Computed values

With r²SCAN, we obtain for a neutral missing Mg atom (VMg) in Mg3Ag6Ga (P21/m) (Mg-rich) a formation energy E_f of 0.80 eV.
With r²SCAN+U, we obtain for a neutral missing O atom (VO) in Ca3Co2Ge3O12 (Ia-3d) (O-rich) a formation energy E_f of 2.75 eV.
With r²SCAN, we obtain for a neutral Bi vacancy in SrBi2O6 (P-31m) (Bi-rich) a formation energy E_f of 7.24 eV.
Calculations on a neutral missing In atom (VIn) in Hf2InN (P63/mmc) (In-rich) with r²SCAN yield a formation energy E_f of 2.49 eV.
Calculations on a neutral missing Te atom (VTe) in Pb2Bi2Te5 (P-3m1) (Te-rich) with r²SCAN+rVV10 yield a formation energy E_f of 1.98 eV.
With r²SCAN, we obtain for a neutral missing N atom (VN) in MgHf4N5 (C2/m) (N-rich) a formation energy E_f of 3.94 eV.
Calculations on a neutral missing Cd atom (VCd) in beta-CdIn2Se4 (I-4) (Cd-rich) with r²SCAN+rVV10 yield a formation energy E_f of 3.59 eV.
With r²SCAN+rVV10, we obtain for a neutral missing Ga atom (VGa) in CuCd2GaSe4 (I-42m) (Ga-rich) a formation energy E_f of 3.40 eV.
Calculations on a neutral missing O atom (VO) in LaGaTeO6 (P-31c) (O-rich) with r²SCAN yield a formation energy E_f of 3.16 eV.
With r²SCAN+rVV10, we obtain for a neutral missing Al atom (VAl) in KAlTe2 (I4/mcm) (Al-rich) a formation energy E_f of 3.48 eV.
With r²SCAN, we obtain for a neutral missing Ni atom (VNi) in C15 CaNi2 (Fd-3m) (Ni-rich) a formation energy E_f of 1.34 eV.
Calculations on a neutral Mn vacancy in Nb2MnFe3 (P63/mmc) (Mn-rich) with r²SCAN yield a formation energy E_f of 2.19 eV.
Calculations on a neutral missing Zn atom (VZn) in ZnBeTe2 (P-4m2) (Zn-rich) with r²SCAN+rVV10 yield a formation energy E_f of 2.48 eV.
With HSE, we obtain for a neutral missing S atom (VS) in wurtz-stannite Cu2HgSiS4 (S-rich) a formation energy E_f of 2.13 eV.
Calculations on a neutral Zr vacancy in ZrAu2Cd (Fm-3m) (Zr-rich) with r²SCAN yield a formation energy E_f of 2.56 eV.
Calculations on a neutral O vacancy in Sr6CaSn(BO3)6 (R-3) (O-rich) with r²SCAN yield a formation energy E_f of 5.08 eV.
With r²SCAN+U, we obtain for a neutral missing Mn atom (VMn) in Mn4Ta2O9 (P-3c1) (Mn-rich) a formation energy E_f of 3.34 eV.
With r²SCAN, we obtain for a neutral N vacancy in Ti3NiAl2N (Fd-3m) (N-rich) a formation energy E_f of 4.75 eV.
With r²SCAN, we obtain for a neutral missing O atom (VO) in ZnAl10O16 (Cm) (O-rich) a formation energy E_f of 5.40 eV.
With r²SCAN, we obtain for a neutral missing Ir atom (VIr) in NbMnIr (Imma) (Ir-rich) a formation energy E_f of 3.28 eV.
Calculations on a neutral missing Se atom (VSe) in Mg3ZnSe4 (P-43m) (Se-rich) with HSE yield a formation energy E_f of 4.26 eV.
Calculations on a neutral missing Te atom (VTe) in La10Sb3Te3 (P-62m) (Te-rich) with r²SCAN+rVV10 yield a formation energy E_f of 5.04 eV.
With r²SCAN+U, we obtain for a neutral missing Mn atom (VMn) in K2CeMnO4 (P2/c) (Mn-rich) a formation energy E_f of 2.91 eV.
Calculations on a neutral missing C atom (VC) in Hf2Ti3C4 (C2/m) (C-rich) with r²SCAN yield a formation energy E_f of 2.09 eV.
With r²SCAN+rVV10, we obtain for a neutral missing S atom (VS) in PbBi4S7 (Cm) (S-rich) a formation energy E_f of 1.77 eV.
With r²SCAN, we obtain for a neutral Ga vacancy in Zr2TiGaC2 (P63/mmc) (Ga-rich) a formation energy E_f of 2.48 eV.
Calculations on a neutral S vacancy in Bi3InS6 (R3m) (S-rich) with HSE06+D3 yield a formation energy E_f of 1.75 eV.
Calculations on a neutral missing S atom (VS) in Y5AsS4 (Immm) (S-rich) with r²SCAN yield a formation energy E_f of 4.56 eV.
With r²SCAN, we obtain for a neutral missing Sr atom (VSr) in SrAuIn3 (I4mm) (Sr-rich) a formation energy E_f of 3.13 eV.
Calculations on a neutral missing Se atom (VSe) in PtSe2 (R-3m) (Se-rich) with r²SCAN yield a formation energy E_f of 2.11 eV.
With r²SCAN+rVV10, we obtain for a neutral missing Sb atom (VSb) in Bi2Sb2Te3Se3 (R3m) (Sb-rich) a formation energy E_f of 1.37 eV.
With r²SCAN, we obtain for a neutral Se vacancy in Zn3Ga2Se6 (C2) (Se-rich) a formation energy E_f of 2.72 eV.